{"compound": "monoclinic Rb2Ga2As2O", "space_group": "C2/m", "method": "r2SCAN+rVV10 shifted to the HSE06 gap", "theoretical E_onset − E_g [eV]": 0.36, "absorption threshold for vertical transitions at α = 10 μm⁻¹ [eV]": 2.84, "direct absorption coefficient at 589 nm [per μm]": 1.5, "ideal solar cell efficiency for a 0.5 μm thick absorber with direct absorption only [%]": 18.2}
{"compound": "tetragonal TiPdZn", "space_group": "I4mm", "method": "r²SCAN", "elastic constant C11 [GPa]": 164, "elastic constant C12 [GPa]": 157, "elastic constant C13 [GPa]": 117, "elastic constant C33 [GPa]": 224, "elastic constant C44 [GPa]": 75.4, "elastic constant C66 [GPa]": 120}